Task: estimate the rev-vdW-DF2 result for an ordered monolayer of the carboxylic acid C3H6O2 (R-COOH → RCOO* + H*, R = ethyl, H* on a surface anion) on bare (111) surface of Cu2O (molecules packed at 3.23 per nm², 1 to a cell) (remark: this kind of calculation missed its lab check; such changes were mostly too negative; a non-stoichiometric surface may be more stable; protons moved, so the layer isn't quite the equation's product; includes a rearrangement of the surface).
Answer: work function change upon coating (vacuum level shift, no band bending) -1.49 eV

Q: What does harmonic transition-state theory on RPBE//rev-vdW-DF2 give for the reaction SiI* + H* → HI* + Si* on Si-terminated ZrSi2(021) (axes c < a < b) (remark: a lower path, on which other bonds change too, may exist; only an estimate, as no saddle converged)?
A: The common logarithm of the rate constant of the forward reaction in s⁻¹ per site, at 200 °C and unit coverages is -3.4, the common logarithm of the rate constant of the forward reaction in s⁻¹ per site, at 300 °C and unit coverages is -0.5, the common logarithm of the rate constant of the forward reaction in s⁻¹ per site, at 400 °C and unit coverages is 1.5 and the lg(k_rev/s⁻¹) at 300 °C, site-normalised, unit coverages is 12.4.

Task: estimate the r2SCAN+rVV10 result for perovskite SrHfO3 with 1 Ta for Hf and 1 N for O in 8 formula units (lowest arrangement found, stress-free, space group P1) (remark: not checked against measurements).
Answer: effective coordination number (ECN) of hafnium 6, largest hafnium shift from the ideal position 0.02 Å, mean bond distance around Ta 2.010 Å, minimum Ta bond distance d_min 1.891 Å, effective coordination number (ECN) of tantalum 5.7 and largest tantalum shift from the ideal position 0.12 Å

Q: What does BEEF-vdW on rescaled rev-vdW-DF2 geometries give for P in place of one Si atom 5.4 Å below the Si-terminated C49-TiSi2(021) surface (axes a < c < b) (remark: the same calculation in rev-vdW-DF2 missed its lab check on pure metals; the real surface would probably be partly covered by its own adatoms)?
A: The energy change on replacing one silicon atom with phosphorus drawn from gaseous PH3 less 3/2 H2, the removed atom going to solid silicon is -0.41 eV.

Q: What does r2SCAN+rVV10 give for a lone P atom on otherwise adsorbate-free θ-TaN(0001) with Ta as the outermost layer (remark: this method missed its lab check on barriers; the slab's magnetism may be an artefact)?
A: The ΔE_hop, easy direction is 0.639 eV.

Task: estimate the r²SCAN result for (111) cleavage with La replacing Al atoms at the fracture plane in Al (Fm-3m, cubic) (3.63 La atoms/nm² (1 per 4 primitive surface cells), charge-neutral supercell, cleaved between atomic layers 2.30 Å apart, La on the relaxed cleavage surface).
Answer: QTAIM atomic charge q(La) 1.00 e, closest La-Al contact 3.084 Å and height h_La above the highest host surface atom 1.25 Å

Q: What does ωB97M-V//PBE0-D3(BJ) give for the gas-phase reaction SiH(CH3)3 → Si(CH3)3 + H (remark: not checked against measurements)?
A: The ΔHr(T = 298 K) is 399.4 kJ mol⁻¹.

Task: estimate the r2SCAN+rVV10 result for a surface Si atom (bonded to 3 N, and to C of the adsorbate; 0.5 Å above the adsorbate-free surface's top heavy atom) beside reacted AlMe2Cl (split into CH3Al (on N), CH3 (on Si) and Cl (on Si)) on clean β-Si3N4(10-10) surface (coverage = 0.76/nm2) (remark: other products may be lower).
Answer: shortest Si–N bond length 1.72 Å, distance from Si to its farthest bonded N neighbor 1.79 Å and r(Si_surf–C_ads) 1.84 Å

Q: What does B2GP-PLYP-D3(BJ)//ωB97X-D3(BJ) give for the gas-phase dissociation HF → F + H (remark: not checked against measurements)?
A: The bond cleavage energy at 0 K is 5.68 eV.

Task: estimate the HSE06 ΔSCF on r2SCAN geometries result for an As substitutional on N complexed with a N-site vacancy (AsN–VN) in Ga1 N1 (charge -1, atom: N with 4 Ga at 1.89 to 2.00 Å, 3.4 Å from the defect) (remark: such values missed their lab check).
Answer: change in nitrogen 1s binding energy from its perfect-crystal value -0.88 eV

Task: estimate the r2SCAN on HSE06 geometries result for a Mg substitutional on Zn complexed with an O self-interstitial (Mg_{Zn}–O_{i}) in Ga1 In1 O4 Zn1 (P2/m, monoclinic) (Ga and Zn ordered in rows, charge +1, spin 1/2, about Cs symmetry, nucleus: In with 5 O at 2.07 to 2.20 Å, 2.59 Å from the atom with the most spin) (remark: the isotropic part lacks core polarization).
Answer: isotropic part of the ¹¹⁵In hyperfine interaction -12.2 MHz and b(¹¹⁵In) (A∥ = a + 2b) -1.08 MHz

Task: estimate the r2SCAN+rVV10 result for the reaction Si-C + H2O → Si-OH + H-C of one molecule with one Si-C bond in a-SiOCN (11 at.% H, Si40O40N18C10H14 supercell) (at one 1.88 Å bond picked as typical, with the attacked Si bonded to 2 O, 1 N and 1 C, and the leaving C to 4 Si at angles of 105°, 111° and 122° to the bond) (remark: not checked against measurements; the glass is a bond-switching model).
Answer: E(pre-reaction complex) − E(empty glass) − E(free molecule) -0.43 eV